First-principles data

Ti6CuGa2 (P-62m), (10-10) surface, 6.3 Å film by r²SCAN => density of electronic states g(E) within roughly 0.2 eV on either side of the Fermi level 1.315 states/eV per atom
orthorhombic ZrCoSi (001) (Pnma), slab thickness = 10.6 Å by r²SCAN => density of electronic states g(E) within roughly 0.2 eV on either side of the Fermi level 0.812 states/eV per atom
monoclinic Ti3Rh2Pt2 (001) (C2/m), slab thickness = 12.6 Å by r²SCAN => density of electronic states g(E) within roughly 0.2 eV on either side of the Fermi level 0.741 states/eV per atom
orthorhombic Mg6Sn5Bi (001) (Immm), slab thickness = 21.7 Å by r2SCAN+D3(BJ) => density of electronic states g(E) within roughly 0.2 eV on either side of the Fermi level 0.450 states/eV per atom
tetragonal Ca2MgCu4 (101) (I4/mcm), slab thickness = 9.0 Å by PBEsol => density of electronic states g(E) within roughly 0.2 eV on either side of the Fermi level 0.489 states/eV per atom
tetragonal Sc2RuCo (110) (P4/mmm), slab thickness = 4.4 Å by r²SCAN => density of electronic states g(E) within roughly 0.2 eV on either side of the Fermi level 0.841 states/eV per atom, degree of spin polarisation around EF -28.67 %, maximum site-projected spin moment 1.650 μB
SnSi4C3Ge2 (Imm2), sheet, 1 layer by r2SCAN+rVV10 => density of electronic states g(E) within roughly 0.2 eV on either side of the Fermi level 0.152 states/eV per atom
NbMnIrAl (F-43m), (110) surface, 6.4 Å film by HSE06 => density of electronic states g(E) within roughly 0.2 eV on either side of the Fermi level 0.077 states/eV per atom, degree of spin polarisation around EF 67.93 %, maximum site-projected spin moment 4.183 μB
Ta2Ru3 (I4/mmm), (110) surface, 8.9 Å film by LDA => density of electronic states g(E) within roughly 0.2 eV on either side of the Fermi level 0.998 states/eV per atom
L12 YbTl3 by MVS => density of electronic states g(E) within roughly 0.2 eV on either side of the Fermi level 0.487 states/eV per atom, avg. Fermi velocity vF 10.14 10⁵ m/s
tetragonal Zr3NbPd2 (110) (P4/mmm), slab thickness = 9.5 Å by r²SCAN => density of electronic states g(E) within roughly 0.2 eV on either side of the Fermi level 1.209 states/eV per atom
cubic ZrIr2Zn (110) (Fm-3m), slab thickness = 4.4 Å by HSE12+SOC => density of electronic states g(E) within roughly 0.2 eV on either side of the Fermi level 0.408 states/eV per atom
tetragonal VIr8 (110) (I4/mmm), slab thickness = 11.4 Å by HSEsol => density of electronic states g(E) within roughly 0.2 eV on either side of the Fermi level 0.835 states/eV per atom
orthorhombic Hf2BN (001) (Cmcm), slab thickness = 9.5 Å by r2SCAN+SOC => density of electronic states g(E) within roughly 0.2 eV on either side of the Fermi level 0.440 states/eV per atom
MnCoPt2Ni2 (P2/m), (110) surface, 13.7 Å film by r2SCAN+rVV10 => density of electronic states g(E) within roughly 0.2 eV on either side of the Fermi level 0.610 states/eV per atom, degree of spin polarisation around EF -40.40 %, maximum site-projected spin moment 4.063 μB
hexagonal Mg3Y3Pt2Al (P-62m) by HSE06 => density of electronic states g(E) within roughly 0.2 eV on either side of the Fermi level 0.579 states/eV per atom